Relaxed structures from a DFT study of N on O's site near the interface of amorphous HfO2 on amorphous SiO2

They can include metastable forms and reference structures, such as a clean host or a free molecule. Learned potentials proposed many of the starting structures, and made any amorphous part.

A periodic cell (Hf80NO299Si70, charge +2, net moment 1 μB), relaxed in HSE06:
450
Lattice="11 11 0 -11 11 0 0 0 24.3671" pbc="T T T"
Hf -2.965 7.355 0.084
O -3.941 14.623 0.113
O 7 14.633 0.116
Hf -2.985 18.351 0.131
Si -2.927 13.341 0.153
Si 7.998 13.342 0.206
Hf -7.765 10.728 0.252
Hf 3.231 10.765 0.324
O 0.741 8.633 0.429
O 1.11 3.265 0.524
O 0.778 19.609 0.458
O 1.167 14.279 0.565
Hf -6.669 7.602 0.911
Hf 4.321 7.611 0.918
O -3.876 12.183 0.875
O 7.076 12.2 0.991
O -1.624 13.792 1.043
O -1.687 2.806 1.071
Hf -0.388 4.709 1.107
Hf -0.388 15.681 1.105
O -4.746 8.057 1.225
Hf -0.205 10.234 1.185
Hf -0.207 21.206 1.209
O -2.27 5.766 1.325
O 6.236 8.056 1.266
O -9.487 11.247 1.338
O 1.504 11.293 1.337
O -1.948 8.691 1.396
O -2.277 16.757 1.353
O -1.981 19.672 1.449
Hf -3.662 10.062 1.484
Hf 7.313 10.06 1.556
O -7.597 9.277 1.872
O 3.944 11.845 1.943
O -7.056 11.859 1.851
O 3.327 9.252 2.001
O 9.172 11.147 2.023
O -1.81 11.177 2.006
Hf -8.749 13.181 2.032
Hf 2.271 13.199 2.107
O 0.571 6.039 2.292
O -6.691 14.304 2.302
O 0.563 16.996 2.304
O 4.312 14.293 2.433
O 3.446 6.72 2.494
Hf -5.267 12.891 2.518
O 3.417 17.723 2.481
Hf 5.715 12.891 2.698
O -5.155 10.756 2.821
O -3.531 13.914 2.909
Hf -3.141 4.934 3.028
O 0.265 9.13 2.953
O 5.811 10.739 2.965
O 7.44 13.939 2.98
Hf -3.133 15.901 3.038
O 0.222 20.097 2.969
O 0.343 1.847 3.067
Hf -1.681 1.912 3.094
O 1.969 3.923 3.109
Hf -1.652 12.915 3.115
O 0.383 12.863 3.13
O -1.154 4.183 3.192
O 1.992 14.935 3.165
O -1.152 15.152 3.203
Hf 1.723 7.701 3.287
O -3.332 9.26 3.339
Hf 1.67 18.657 3.269
O -5.07 5.48 3.434
O 7.621 9.213 3.401
Hf 3.843 4.905 3.457
Hf -1.582 8.314 3.463
Hf -7.306 10.506 3.49
Hf 3.85 15.962 3.539
O -5.056 16.421 3.49
Hf -1.612 19.291 3.519
Hf 3.714 10.483 3.597
O -8.391 12.147 3.934
O 2.61 12.104 4.016
O -2.706 6.681 4.051
O -2.731 17.643 4.102
Hf 0.416 5.083 4.254
Hf 0.424 16.026 4.282
O -2.704 11.611 4.385
O 8.238 11.591 4.388
O -0.054 7.152 4.514
O -8.231 8.846 4.475
O -5.509 12.644 4.479
O -0.076 18.108 4.523
O 2.23 6.066 4.631
O 2.788 8.787 4.645
O 5.427 12.634 4.667
O 2.202 17.07 4.655
Hf -4.329 10.253 4.786
Hf 6.679 10.199 4.89
Hf 1.102 1.934 5.056
Hf 1.121 12.91 5.133
O -1.024 2.309 5.172
O -6.333 10.324 5.209
O -0.975 13.283 5.228
O -7.019 14.915 5.233
O -3.405 4.481 5.258
Hf -4.45 6.369 5.323
O -4.881 8.327 5.3
O 4.675 10.196 5.34
O 3.983 14.951 5.319
O -3.346 15.412 5.294
O -1.658 9.03 5.404
Hf -4.385 17.247 5.4
O 6.182 8.244 5.48
O -1.665 19.993 5.458
O 1.345 3.876 5.623
O 4.544 17.382 5.602
O 4.572 6.345 5.65
O 1.365 14.845 5.676
O -10.672 11.166 5.784
O 0.382 11.127 5.859
O -0.825 5.306 5.977
O -0.792 16.251 6.017
Hf -6.845 8.483 6.147
Hf -1.727 11.284 6.123
Hf 9.248 11.377 6.128
Hf -6.482 13.138 6.138
Hf 4.252 8.328 6.192
Hf 4.482 13.26 6.319
Hf -2.012 3.689 6.407
Hf -1.13 7.299 6.367
Hf -1.071 18.252 6.401
Hf 2.857 5.177 6.49
Hf -1.968 14.624 6.492
O -8.482 12.671 6.573
Hf 2.839 16.264 6.557
O -3.637 10.634 6.656
O 7.341 10.695 6.737
O 2.517 12.605 6.72
O -3.096 6.737 6.907
O -3.012 17.673 6.971
O 8.407 12.896 7.14
O 0.549 8.096 7.156
O -2.498 12.796 7.203
O 0.566 19.078 7.214
O -8.153 9.88 7.301
O -4.941 13.864 7.302
Hf 0.886 21.085 7.369
Hf 0.869 10.098 7.497
O -6.046 11.654 7.516
O 3.202 18.111 7.476
O 3.333 6.955 7.645
O 4.933 11.621 7.601
O 5.966 13.919 7.578
O 0.069 3.033 7.814
O 3.511 3.753 7.856
O 1.253 5.556 7.858
O -5.891 8.823 7.9
O -1.114 10.292 7.892
O 9.859 10.453 7.868
O 3.468 14.764 7.93
O 0.118 14.086 7.97
O 1.31 16.554 7.968
O 5.035 8.768 8.088
O 2.69 9.497 8.159
Hf -4.134 11.958 8.185
Hf 6.881 12.059 8.236
O -2.189 4.36 8.312
O -5.242 16.745 8.269
Hf 1.893 2.303 8.434
O -5.363 5.798 8.36
O -2.138 15.297 8.394
Hf 1.886 13.327 8.558
Hf 1.667 7.32 8.784
O -9.985 11.503 8.842
Hf -3.324 6.078 8.851
O -1.307 6.708 8.947
O 0.901 11.569 8.893
Hf -3.196 17.05 8.93
Hf 1.78 18.394 8.915
Hf -0.218 4.602 9.013
Hf -6.917 10.498 8.954
Hf -5.661 14.811 8.965
O -1.209 17.63 9.012
Hf 4.226 10.548 9.073
Hf -0.153 15.684 9.137
Hf 5.164 14.959 9.216
Hf 4.884 7.259 9.326
Hf -6.155 7.503 9.37
O -4.853 10.476 9.527
O -7.536 12.516 9.516
O -7.829 8.75 9.619
O 6.252 10.529 9.575
O 8.497 12.196 9.647
O 3.45 12.466 9.575
O 0.458 19.969 9.629
O 0.5 8.876 9.716
O -2.469 12.074 9.664
O -4.106 7.649 9.81
O 6.875 7.582 9.845
Hf 10.172 10.906 9.835
O -4.808 13.176 9.842
Hf -0.869 10.863 9.895
O 3.381 17.214 10.021
O 1.318 3.446 10.075
O -4.042 4.606 10.135
O 6.018 13.236 10.081
O -3.998 15.563 10.109
O 0.712 6.124 10.295
O 3.096 6.901 10.304
O 1.421 14.589 10.297
O 0.866 17.212 10.457
Hf -2.93 13.884 10.563
Hf 8.003 13.928 10.633
Hf -0.731 7.586 10.746
O -1.926 9.289 10.722
O 9.075 9.353 10.654
N -6.749 15.139 10.687
O -1.155 3.803 10.757
O -1.116 14.777 10.823
Hf -0.632 18.688 10.816
Hf -3.964 9.416 10.972
Hf 7.088 9.381 10.973
O 4.021 14.864 11.014
O 4.943 8.588 11.073
O -0.313 1.054 11.334
O -5.948 8.539 11.305
O 3.919 10.792 11.279
O -6.999 10.875 11.29
O -0.244 11.97 11.353
Hf -6.96 12.985 11.446
Hf 4.151 12.88 11.504
Hf 2.51 16.213 11.512
Hf 0.345 2.824 11.737
O 3.422 4.162 11.684
O -2.182 6.575 11.713
O -2.169 17.663 11.679
Hf 2.103 5.963 11.946
Hf 0.277 13.743 11.904
O -3.779 10.955 12.149
Si 4.157 9.481 12.194
Si -6.844 9.566 12.23
O 7.274 10.889 12.212
O -8.755 12.879 12.416
O 2.334 12.943 12.444
O -3.096 13.46 12.431
O 0.559 7.306 12.474
O 7.864 13.454 12.475
O 0.351 18.745 12.499
O -5.573 12.815 12.8
O 0.9 4.551 12.893
O -3.793 8.216 12.906
O 7.127 8.16 12.891
O 2.793 8.968 12.872
O 5.437 12.642 12.944
O -8.226 9.133 12.953
Si -4.052 12.281 13.019
O 0.985 15.471 12.99
Si 6.995 12.223 13.08
O 3.404 17.055 13.076
Si -2.708 17.998 13.145
Si -2.695 7.007 13.163
O 3.33 6.37 13.417
O 5.179 9.728 13.43
O -5.823 9.82 13.492
O 0.361 2.508 13.918
Si 1.706 12.46 13.916
Si -9.295 12.586 13.945
O 0.284 13.186 13.853
O -3.371 16.78 13.949
O -3.349 5.847 14.05
O -1.497 7.737 13.976
O 1.488 10.882 13.968
Si 0.061 7.329 14.063
Si -4.835 8.714 14.12
O -9.638 11.044 14.083
Si -0.008 18.562 14.054
O -1.628 18.723 14.104
Si 6.214 8.735 14.172
Si 2.1 9.448 14.286
Si -8.973 9.602 14.332
O -1.497 4.102 14.435
O -5.644 7.369 14.421
O -1.376 15.229 14.393
Si 4.274 17.14 14.43
Si 0.142 4.279 14.495
Si 0.228 15.583 14.488
O -3.673 11.971 14.556
O 7.457 12.002 14.606
O 4.941 15.666 14.643
Si 4.304 6.269 14.687
O 5.443 7.441 14.7
O -6.035 15.787 14.742
O 0.381 17.172 14.734
O 0.3 5.935 14.766
O 0.917 8.485 14.757
O 0.814 19.689 14.838
O 2.772 12.919 15.001
O -8.184 13.042 14.986
Si -2.679 15.875 15.114
Si -2.72 4.85 15.181
O -3.865 9.401 15.213
O 7.222 9.47 15.182
O 3.18 9.502 15.464
O -7.889 9.647 15.514
Si -3.325 10.887 15.684
Si 7.829 10.911 15.71
O -3.814 14.886 15.72
O -3.892 3.902 15.783
O 3.503 17.445 15.835
O 0.748 14.944 15.878
O 0.618 3.885 16.014
Si 5.497 14.922 15.987
Si -5.407 14.984 16.018
O 3.522 6.455 16.091
O -1.762 10.976 16.13
O 9.404 10.993 16.106
O 4.935 13.422 16.248
O -6.016 13.507 16.237
O -2.17 16.8 16.338
O -2.15 5.746 16.397
Si 3.414 12.928 16.483
Si -7.537 13.039 16.474
O 0.341 12.452 16.806
O 0.482 1.4 16.947
Si 3.486 9.927 16.989
O -4.117 11.234 17.037
Si -7.633 10.031 17.052
O 7.13 11.243 17.115
Si 0.929 13.952 17.139
O 5.052 9.786 17.22
O 3.208 11.495 17.176
O -7.703 11.623 17.194
Si 0.974 2.943 17.259
O 4.905 15.744 17.261
Si 4.254 17.232 17.265
O 2.587 3.029 17.4
Si 10.116 11.647 17.422
Si -0.967 11.662 17.375
O 2.523 13.915 17.396
O -5.883 15.789 17.357
Si 4.272 6.169 17.5
O -5.438 7.158 17.465
O -6.139 9.661 17.454
O 5.396 7.28 17.781
Si -2.07 16.781 17.944
Si -2.011 5.776 17.997
O 2.692 8.992 18.019
O -8.579 9.197 18.05
Si -4.829 10.287 18.11
Si 6.268 10.323 18.094
O -1.746 1.79 18.199
O -1.828 12.777 18.19
O -0.661 6.546 18.428
O -0.72 17.511 18.427
O 3.204 17.626 18.42
O 10.352 10.505 18.543
O -0.61 10.551 18.502
O 0.203 14.415 18.511
O -2.238 15.286 18.492
O -2.133 4.298 18.603
O -3.961 9.003 18.562
O 7.066 9.029 18.638
O -3.259 17.546 18.646
O 0.295 3.357 18.671
O 3.182 6.398 18.669
O -3.199 6.553 18.697
Si -4.473 7.477 18.715
Si 6.54 7.527 18.875
Si -1.314 14.089 18.993
Si -1.251 3.06 19.078
Si 2.611 18.979 19.107
Si 2.704 7.875 19.191
O -5.086 11.187 19.414
O 5.905 11.195 19.395
O 1.229 7.752 19.738
O 1.194 18.646 19.719
Si -0.288 7.268 19.822
Si -0.334 18.219 19.824
Si -1.109 10.21 20.012
Si 9.849 10.166 20.048
O -5.182 7.162 20.128
O -1.147 8.605 20.153
O -1.185 19.559 20.169
O -7.418 8.448 20.331
O -2.58 10.795 20.318
O 6.003 7.222 20.363
O 3.679 8.391 20.393
O 8.385 10.765 20.378
Si 6.931 11.421 20.622
Si -4.023 11.46 20.59
O -1.436 13.928 20.607
O -1.442 2.825 20.677
O -3.873 13.048 20.77
O 7.086 13.003 20.833
O -0.501 6.197 21.029
O -0.56 17.162 21.041
O -0.084 10.905 21.075
O -0.111 21.846 21.1
Si -6.34 7.564 21.165
Si 4.729 7.539 21.292
Si -2.748 2.776 21.633
Si -2.729 13.842 21.58
O 3.887 17.265 21.74
O 3.938 6.221 21.777
O 6.245 10.788 21.93
O -4.666 10.871 21.934
O -3.271 4.25 22.022
O -3.306 15.288 22.002
O -5.615 8.43 22.345
O 1.06 7.523 22.509
O 5.343 8.388 22.547
Si 0.422 11.319 22.544
O 1.001 18.513 22.507
O 0.961 1.825 22.551
Si -0.318 6.604 22.589
Si -10.596 11.286 22.556
O 0.998 12.85 22.58
Si -0.364 17.582 22.595
O 5.157 15.199 22.718
O 2.552 4.084 22.799
O 2.572 15.091 22.806
O -5.855 15.157 22.807
O -9.288 10.255 22.923
O 1.722 10.283 22.917
Si 3.842 16.128 22.907
Si 3.834 5.098 22.951
Si -4.905 9.729 23.007
O -2.449 13.054 22.99
O -1.578 7.45 23.092
Si 6.079 9.727 23.1
O 8.476 12.992 23.056
O -1.617 18.428 23.12
Si -4.352 4.579 23.187
Si -4.353 15.575 23.21
Si 1.887 2.779 23.499
Si 1.598 8.674 23.461
Si 1.934 13.789 23.532
Si 1.597 19.634 23.459
O -0.166 5.386 23.648
O -4.237 6.111 23.597
O -0.193 16.361 23.649
O -4.264 17.101 23.649
O -0.595 10.984 23.725
O 10.403 10.952 23.748
O -7.834 8.585 23.847
O -3.526 9.359 23.795
O 3.15 8.647 23.922
O 7.478 9.388 23.86
O -5.823 10.324 24.209
O -8.013 12.788 24.17
O 3.04 12.796 24.198
O 3.872 5.915 24.343
O 5.193 10.336 24.322
O 3.912 16.911 24.314

A periodic cell (Hf80NO299Si70, charge +1), relaxed in HSE06:
450
Lattice="11 11 0 -11 11 0 0 0 24.3671" pbc="T T T"
Hf -2.966 7.368 0.11
Si -2.999 13.341 0.14
O -3.956 14.661 0.085
O 6.968 14.655 0.092
Hf -2.988 18.35 0.12
Hf -7.794 10.736 0.239
Hf 3.329 10.826 0.218
Si 7.977 13.379 0.21
O 0.756 19.61 0.425
O 1.1 3.269 0.505
O 0.709 8.818 0.496
O 1.213 14.272 0.561
Hf -6.678 7.631 0.875
Hf 4.308 7.638 0.896
O -3.978 12.213 0.863
O 7.061 12.247 1
O -1.678 13.775 1.016
O -1.707 2.839 1.077
Hf -0.389 4.716 1.112
Hf -0.422 15.629 1.106
O -4.764 8.035 1.23
O 6.233 8.06 1.22
O 1.666 11.296 1.245
Hf -0.239 21.209 1.173
O -9.523 11.258 1.292
O -2.273 5.789 1.389
O -2 8.682 1.423
Hf -0.165 10.465 1.358
O -2.287 16.79 1.379
O -1.995 19.701 1.413
Hf -3.719 10.052 1.489
Hf 7.274 10.093 1.516
O -7.094 11.849 1.844
O -7.653 9.27 1.855
O 3.992 11.92 1.886
O 3.401 9.277 1.967
O -1.989 11.152 1.974
O 9.15 11.156 1.998
Hf -8.78 13.174 2.022
Hf 2.218 13.114 2.078
O 0.585 6.04 2.269
O -6.717 14.303 2.291
O 0.626 16.867 2.285
O 3.422 6.738 2.46
Hf -5.315 12.883 2.55
O 4.187 14.402 2.54
O 3.441 17.723 2.451
Hf 5.662 12.978 2.715
O -5.21 10.742 2.839
O 0.182 12.382 2.857
O -3.616 13.96 2.886
O 0.207 20.082 2.92
O 0.249 9.182 2.982
O 5.818 10.81 2.966
O 7.42 14.002 2.992
O 0.313 1.847 3.05
Hf -1.71 1.916 3.084
O 1.952 3.925 3.084
Hf -3.07 4.97 3.127
Hf -1.727 12.897 3.084
Hf -3.176 15.926 3.066
O -1.131 4.187 3.212
O -1.212 15.129 3.164
Hf 1.642 18.62 3.224
Hf 1.709 7.725 3.273
O 7.562 9.201 3.344
Hf 3.825 4.916 3.426
Hf -1.606 8.337 3.434
O -3.386 9.245 3.37
O 1.502 14.449 3.417
O -4.995 5.552 3.518
Hf -7.345 10.481 3.481
O -5.089 16.5 3.501
Hf -1.651 19.316 3.462
Hf 3.741 10.483 3.555
Hf 4.04 16.135 3.647
O 2.551 12.029 3.929
O -8.448 12.108 3.899
Hf 0.457 5.079 4.246
O -2.66 6.714 4.187
O -2.725 17.673 4.157
Hf 0.368 15.978 4.296
O -2.759 11.635 4.386
O 8.218 11.599 4.361
O -0.099 18.105 4.441
O -0.03 7.162 4.458
O -8.265 8.787 4.452
O -5.564 12.621 4.517
O 2.25 6.067 4.617
O 2.783 8.801 4.621
O 2.195 16.983 4.561
O 5.388 12.711 4.657
Hf -4.373 10.251 4.807
Hf 6.674 10.19 4.878
Hf 1.157 13.009 5.03
Hf 1.085 1.904 5.053
O -0.941 13.36 5.122
O -1.034 2.295 5.162
O -6.384 10.266 5.205
O -6.987 14.946 5.194
O -3.342 4.501 5.333
O 4.678 10.219 5.311
O 3.921 14.938 5.309
O -3.403 15.431 5.28
O -4.874 8.307 5.376
O -1.6 9.083 5.365
Hf -4.436 17.289 5.435
O -1.721 20.04 5.385
Hf -4.393 6.37 5.493
O 6.165 8.274 5.531
O 4.538 17.351 5.514
O 1.372 3.85 5.602
O 4.549 6.395 5.724
O -10.711 11.15 5.786
O 0.38 11.183 5.753
O 1.31 14.908 5.815
O -0.767 5.326 5.975
O -0.858 16.257 5.956
Hf -6.87 8.446 6.131
Hf -1.711 11.265 6.076
Hf 9.208 11.386 6.114
Hf -6.488 13.183 6.212
Hf -1.08 7.324 6.295
Hf 4.196 8.4 6.263
Hf 4.495 13.308 6.347
Hf -1.153 18.26 6.278
Hf -2.019 14.615 6.449
Hf -1.914 3.679 6.463
Hf 2.888 5.171 6.491
O -8.5 12.618 6.554
O 2.505 12.657 6.634
Hf 2.77 16.209 6.551
O -3.625 10.614 6.653
O 7.303 10.741 6.717
O -2.978 6.821 6.958
O -3.019 17.696 6.989
O 0.601 8.054 7.137
O 8.389 12.915 7.133
O -2.461 12.774 7.165
O 0.452 19.068 7.159
Hf 0.937 10.088 7.296
O -4.901 13.812 7.339
O -8.244 9.788 7.406
O 3.134 18.082 7.376
Hf 0.797 21.089 7.401
O -6.067 11.61 7.524
O 4.951 11.65 7.575
O 5.945 13.979 7.614
O 3.308 6.948 7.695
O 2.856 9.632 7.715
O 0.014 3.047 7.766
O 3.556 3.672 7.751
O -1.053 10.245 7.807
O 1.282 5.452 7.892
O -5.931 8.779 7.89
O 9.777 10.455 7.863
O 3.454 14.752 7.926
O 0.111 14.03 8.036
O 1.275 16.558 7.98
O -5.225 5.842 8.182
O 5.045 8.719 8.186
Hf -4.133 11.943 8.171
Hf 6.865 12.128 8.249
O -2.078 15.33 8.309
O -5.229 16.721 8.324
Hf 1.884 2.3 8.409
O -2.206 4.337 8.368
Hf 1.891 13.284 8.512
Hf 1.634 7.207 8.81
O 0.99 11.457 8.772
O -10.095 11.558 8.82
Hf 1.731 18.452 8.786
Hf -3.256 6.096 8.872
Hf -3.169 17.017 8.949
O -1.228 6.644 9.032
Hf -6.918 10.452 8.98
Hf 4.233 10.543 8.998
Hf -0.23 4.562 9.072
Hf -5.666 14.802 9.073
Hf -0.139 15.654 9.156
O -1.188 17.57 9.158
Hf 5.106 15.101 9.268
Hf 4.9 7.203 9.404
Hf -6.086 7.47 9.389
O -4.839 10.43 9.502
O -7.607 12.439 9.488
O 0.461 20.009 9.543
O 6.252 10.548 9.567
O -2.452 11.988 9.628
O 3.426 12.418 9.557
O -7.798 8.58 9.671
O 0.582 8.809 9.731
O 8.475 12.272 9.662
O -4.054 7.653 9.822
Hf -0.8 10.787 9.792
Hf 10.104 10.967 9.835
O 6.918 7.547 9.888
O -4.818 13.111 9.887
O 3.754 16.891 9.93
O 1.259 3.362 10.058
O 5.986 13.293 10.075
O -3.872 15.494 10.099
O -4.097 4.697 10.181
O 0.746 6.037 10.349
O 3.082 6.922 10.329
O 1.457 14.598 10.28
O 1.059 17.317 10.448
O 9.089 9.356 10.638
Hf -2.922 13.783 10.595
N -6.754 15.103 10.633
O -1.86 9.264 10.711
Hf 7.947 13.998 10.654
O -1.171 3.779 10.807
Hf -0.661 7.556 10.821
O -1.107 14.713 10.816
Hf -0.578 18.727 10.825
Hf -3.906 9.43 10.956
Hf 7.091 9.371 10.963
O 4.017 14.768 11.108
O 5.017 8.491 11.168
O 3.946 10.697 11.214
O -6.987 10.845 11.241
O -0.165 11.951 11.207
O -5.885 8.535 11.308
O -0.342 1.015 11.386
Hf -6.967 13.046 11.398
Hf 4.165 12.802 11.478
Hf 2.579 16.19 11.479
O 3.332 4.116 11.677
O -2.152 6.561 11.742
Hf 0.345 2.78 11.77
O -2.061 17.707 11.772
Hf 2.181 5.842 11.948
Hf 0.324 13.699 11.857
O -3.771 10.961 12.145
Si 4.185 9.437 12.202
Si -6.8 9.57 12.214
O 7.31 10.888 12.198
O -8.762 12.836 12.415
O 2.346 12.831 12.428
O 0.605 7.248 12.507
O -3.129 13.446 12.471
O 7.819 13.476 12.482
O 0.376 18.855 12.518
O -5.621 12.784 12.799
O 0.886 4.503 12.938
O -3.738 8.229 12.917
O 7.19 8.196 12.931
O 2.807 8.982 12.886
O 5.427 12.573 12.945
O 1.059 15.426 12.944
O -8.165 9.124 12.965
Si -4.104 12.267 13.031
O 3.433 17.073 13.039
Si 6.995 12.207 13.075
Si -2.657 7.008 13.19
Si -2.635 18.056 13.214
O 3.373 6.399 13.401
O 5.199 9.739 13.438
O -5.783 9.834 13.479
O 0.276 13.141 13.796
Si 1.692 12.404 13.898
O 0.365 2.454 13.952
O -1.448 7.732 13.992
O 1.434 10.835 14.016
Si -9.27 12.56 13.952
O -3.315 16.843 14.014
O -3.315 5.852 14.081
Si 0.104 7.28 14.085
Si -4.81 8.716 14.105
O -9.591 11.015 14.124
Si 0.048 18.591 14.066
Si 6.239 8.755 14.186
O -1.565 18.777 14.19
Si 2.111 9.422 14.301
O -1.347 15.217 14.276
O -5.618 7.366 14.382
Si -8.899 9.584 14.351
Si 0.257 15.569 14.414
Si 4.291 17.151 14.401
O -1.506 4.055 14.495
Si 0.139 4.236 14.525
O -3.727 11.954 14.571
O 7.468 12.005 14.602
O 4.936 15.67 14.634
O 0.426 17.154 14.646
Si 4.336 6.285 14.668
O 5.467 7.463 14.72
O -5.983 15.814 14.724
O 0.286 5.89 14.81
O 0.974 8.417 14.795
O 0.921 19.647 14.893
O 2.734 12.9 14.994
O -8.16 13.044 14.987
Si -2.609 15.845 15.085
Si -2.717 4.842 15.219
O -3.876 9.386 15.239
O 7.231 9.487 15.217
O 3.208 9.521 15.462
O -7.804 9.65 15.527
Si -3.382 10.885 15.71
Si 7.849 10.93 15.718
O -3.771 14.895 15.709
O -3.915 3.918 15.815
O 0.733 14.931 15.82
O 3.52 17.48 15.802
O 0.625 3.841 16.043
Si 5.469 14.929 15.99
Si -5.364 15.023 16.004
O 3.514 6.445 16.055
O 9.427 11.022 16.101
O -1.83 10.984 16.188
O 4.892 13.432 16.247
O -5.983 13.553 16.232
O -1.976 16.648 16.333
O -2.147 5.742 16.434
Si 3.368 12.935 16.477
Si -7.492 13.054 16.463
O 0.278 12.473 16.809
O 0.531 1.365 16.998
Si 3.478 9.951 16.989
O -4.22 11.228 17.039
Si -7.624 10.041 17.073
O 7.167 11.269 17.133
Si 0.879 13.973 17.109
O 5.049 9.871 17.214
O 3.153 11.51 17.187
O -7.608 11.635 17.187
Si 4.265 17.264 17.234
Si 1.012 2.917 17.287
O 4.851 15.75 17.254
O -5.839 15.851 17.336
O 2.624 3.021 17.409
O -5.377 7.124 17.417
Si 10.137 11.642 17.433
Si -1.025 11.7 17.406
O 2.47 13.926 17.384
Si 4.239 6.184 17.476
O -6.183 9.584 17.578
O 5.275 7.368 17.806
Si -2.072 16.781 17.928
Si -1.985 5.785 18.031
O 2.689 8.992 18
O -8.647 9.258 18.043
Si -4.854 10.261 18.142
Si 6.264 10.378 18.1
O -1.705 1.795 18.219
O -1.895 12.838 18.18
O -3.339 17.614 18.355
O 3.224 17.71 18.378
O -0.643 6.578 18.455
O -3.925 8.998 18.53
O 10.322 10.471 18.534
O 0.133 14.475 18.461
O -0.766 17.548 18.456
O -2.075 4.306 18.637
O 3.12 6.373 18.629
O -0.645 10.63 18.565
O -2.305 15.357 18.63
O 0.346 3.338 18.705
O -3.182 6.542 18.744
Si -4.452 7.475 18.69
O 7.015 9.069 18.675
Si 6.499 7.554 18.823
Si -1.36 14.127 19.007
Si -1.204 3.06 19.104
Si 2.589 19.031 19.085
Si 2.713 7.87 19.166
O 5.905 11.268 19.39
O -5.112 11.143 19.456
O 1.187 18.647 19.707
Si -0.263 7.303 19.847
O 1.255 7.792 19.773
Si -0.341 18.23 19.848
Si 9.834 10.17 20.049
O -5.214 7.204 20.082
Si -1.136 10.242 20.067
O -1.129 8.635 20.173
O -1.191 19.566 20.215
O 6.053 7.166 20.331
O 3.744 8.375 20.325
O -7.447 8.501 20.316
O -2.627 10.777 20.368
O 8.376 10.78 20.378
Si -4.058 11.465 20.625
Si 6.933 11.46 20.618
O -1.441 13.901 20.617
O -1.413 2.829 20.701
O -3.897 13.058 20.742
O 7.104 13.038 20.839
O -0.558 17.15 21.044
O -0.465 6.235 21.057
Si -6.36 7.608 21.127
O -0.116 21.876 21.071
Si 4.769 7.523 21.247
O -0.155 10.941 21.161
Si -2.729 2.803 21.644
Si -2.753 13.836 21.57
O 3.946 6.227 21.74
O 3.871 17.305 21.695
O 6.239 10.816 21.919
O -3.251 4.28 22.019
O -4.71 10.93 21.99
O -3.313 15.294 21.971
O -5.625 8.461 22.309
O 0.956 1.835 22.535
O 5.358 8.403 22.494
Si -10.609 11.3 22.533
O 1.008 18.483 22.501
Si -0.324 6.647 22.62
O 1.033 7.588 22.601
Si 0.406 11.389 22.602
O 0.987 12.919 22.559
Si -0.36 17.555 22.603
O 5.16 15.246 22.664
O 2.545 4.096 22.782
O 2.567 15.146 22.775
O -5.864 15.172 22.776
Si 3.826 5.114 22.924
O -9.312 10.257 22.892
O 1.715 10.349 22.91
Si 3.844 16.172 22.863
Si -4.922 9.736 23.018
O -2.518 13.036 22.978
O -1.602 7.473 23.097
Si 6.126 9.718 23.062
O 8.477 13.018 23.067
O -1.602 18.413 23.124
Si -4.355 4.612 23.165
Si -4.362 15.594 23.175
Si 1.581 19.636 23.431
Si 1.884 2.788 23.483
Si 1.554 8.772 23.527
Si 1.965 13.826 23.494
O -4.236 6.136 23.59
O -4.265 17.124 23.597
O -0.186 5.413 23.665
O 10.379 10.96 23.713
O -0.211 16.326 23.651
O -7.851 8.606 23.813
O -3.546 9.358 23.794
O 7.522 9.38 23.808
O -0.55 11.128 23.848
O 3.137 8.708 23.91
O -8.017 12.791 24.145
O 3.109 12.818 24.059
O -5.841 10.272 24.25
O 3.86 5.942 24.306
O 5.292 10.324 24.33
O 3.917 16.948 24.271
